Computed values

r2SCAN+rVV10 gives B5H11 in P21/c, no. 14 a B 2p orbital occupancy per atom of 2.4, a VBM-referenced center of mass of the occupied B 2p partial DOS of -2.93 eV, a H 1s orbital occupancy per atom of 0.9 and a VBM-referenced center of mass of the occupied H 1s partial DOS of -3.38 eV. DFT-r2SCAN gives Mg2RhGeSi in C2/m a Si 3p orbital occupancy per atom of 3.1 and a centre of gravity of the occupied Si 3p states with respect to the Fermi energy of -4.12 eV.